DFT results

At the HSE06 ΔSCF on r²SCAN+rVV10 geometries level, an N atom (bonded to 2 C and Hf; accepting an H bond from O) of intact adsorbed Hf(NEtMe)4 on dried amorphous SiO₂ substrate with exposed, strained silicon sites and 1.4 × 10¹⁴ free OH groups per cm² (0.69 nm⁻² coverage) (remark: its lab check passed, but had no case like this; one small patch, and a learned potential made the glass; the surface is metastable, as it has a lower form; at best metastable, as a reacted form is lower) shows a core-level N 1s binding energy (from the vacuum level of the adsorbate-free surface, calibrated to one measured line) of 403.55 eV.
According to harmonic transition-state theory on r²SCAN+rVV10//rev-vdW-DF2, the reaction MoO(C6H6)* → MoO* + C6H6* on Mo(110) (remark: the same calculation in rev-vdW-DF2 missed its lab check on barriers; the saddle has no imaginary mode on a rigid slab) has a log10 of the forward rate constant in s⁻¹ (200 °C) of 5.5, a log10 of the forward rate constant in s⁻¹ (300 °C) of 6.8, a log10 of the forward rate constant in s⁻¹ (400 °C) of 7.6 and a log10 of the backward rate constant in s⁻¹ (300 °C, per site at unit coverages) of 9.4.
According to transition-state theory on PBE0-D3(BJ), the gas-phase reaction GaH2(SiH3) → GaH + SiH4 (remark: not checked against measurements) has a log10 of the high-pressure rate constant in s⁻¹ (200 °C) of -4.0, a log10 of the high-pressure rate constant in s⁻¹ (300 °C) of -1.1 and a log10 of the high-pressure rate constant in s⁻¹ (400 °C) of 0.9.
According to rev-vdW-DF2//r²SCAN+rVV10, an inhibitor layer of (dimethylamino)trimethylsilane (bound by SiMe3(NMe2) + H* → SiC3H9* + C2H7N) on amorphous InGaZnO₄ surface bearing 6.9 OH groups per nm² (supercell area of 1.16 nm²) (remark: r2SCAN+rVV10 missed its lab check on layers' densities and losses; one patch of a glass that a learned potential made; the slab has a lower form) has a saturation coverage (until sites run out or further molecules gain over 0.5 eV less than the first) of 2.6 molecules per nm².
According to LDA on rescaled PBEsol geometries, the step along [011] on the Al-ended (100) surface of NiAl (Pm-3m) (unreconstructed, one layer high, from the vicinal (3 -1 1) surface with terraces 6.1 Å wide, third lowest-energy edge termination in PBEsol at midway chemical potentials, whose least coordinated atom is Al with 4 neighbours, with 1 more Al atom per period than the crystal and its terraces would have) (remark: the same calculation in r2SCAN+rVV10 missed its lab check) has a step formation energy per period (chemical potentials midway between the pure elements' limits) of 1331 meV, a step formation energy per length (chemical potentials midway between the pure elements' limits) of 331.7 meV/Å, a step formation energy per period (Ni-rich, at pure Ni's chemical potential) of 2041 meV and a step formation energy per period (Al-rich, at pure Al's chemical potential) of 621 meV.
According to DFT-PBEsol, an individual iridium atom on otherwise adsorbate-free silicon (100) with rows of buckled dimers forming a p(2×2) structure (allowing chemical reaction with the surface) (remark: the same calculation in r2SCAN+rVV10 missed its lab check; an atom lies within the surface; it reacts with the surface, and a lower structure may well be missing) has a binding energy against the free atom (positive if bound) of 7.50 eV.
According to one-shot HSE06 on r²SCAN+rVV10 orbitals and geometries, a vacuum-separated ZrO₂ (101) slab containing 8 cation planes and constructed from the non-centrosymmetric orthorhombic structure (space group Pca2_1) (polar along c, each face carrying 4 H₂O per 37 Å² surface cell) (remark: not checked against measurements; it may have no barrier to the lower form; some molecules are loosely bound and turn easily; sensitive to the arrangement of H; only metastable; the k-mesh can miss a band edge) has an electron affinity (from the bulk band edge, polarization's positive face) of -0.24 eV and an electron affinity (from the bulk band edge, polarization's negative face) of 2.67 eV.
According to r²SCAN+rVV10//rev-vdW-DF2, Ir(C₂H₄)F₅ on Ir(111) (remark: the same calculation in rev-vdW-DF2 missed its lab check) has a formation energy (against Ir(s), CH4(g), HF(g) and H2(g)) of 3.38 eV.